compound  symmetry  system  theory  remark  reduction of the lattice thermal conductivity at 300 K [%]  added thermal resistivity at 300 K [m K/kW]
4H-SiC  P63mc  vacancy on Si's site, 4H polytype, hexagonal (h) Si site, charge +2, no free-carrier scattering, 1e20 defects/cm³, averaged over directions  HSE06 (partly with r²SCAN force constants) + T-matrix and Boltzmann transport  the same calculation in r2SCAN missed its lab check on dopants that give free carriers; the defect's scattering is probably a little low; the change in the bonds probably reaches beyond the atoms calculated; from a small supercell, whose images affect the defect strongly; a lower structure may have been missed; this charge state may not be the stable one  71  5.3